Calculated properties

crystal, symmetry, system, method, (V − V0)/V0 [%]
wurtzite CdSe, P63mc, at 0.5 GPa, DFT-PBEsol, -0.929